Calculated properties

| compound | system | method | remark | result |
|---|---|---|---|---|
| copper at the Σ5 (310)[001] symmetric tilt grain boundary in bcc tungsten | substituting on the most compressed W site, one solute atom per 0.79 nm² | r2SCAN | this method missed its lab check | ΔE$_{seg}$ (bulk W substitutional reference, negative = exothermic segregation) 0.01 eV |
| rhenium segregated at the W(001)∥TiN(001) coincidence interface | one solute atom per 0.80 nm², matched at 8:9 surface cells, rotated by 45°, TiN strained by -0.2% and -0.2% | PBEsol | not checked against measurements; an idealized interface, with no sites tried inside the TiN | solute segregation energy to the lowest-energy site from a substitutional site in bulk W (negative if bound) -0.44 eV |